Calculated properties

Ga₂InAs₃(112̄0) slab in P3m1, 6.3 Å slab by GGA-PBE => ionization potential (IP) 5.0 eV
GaAs in I4̄m2, Gaᵢ (q = 0) defect, As-rich chemical potentials, 32 atoms per supercell, biaxial ε_∥ = -3% in (001) by r²SCAN (remark: doubtful: it includes the strain energy of another functional's geometry) => energy of formation 4.6 eV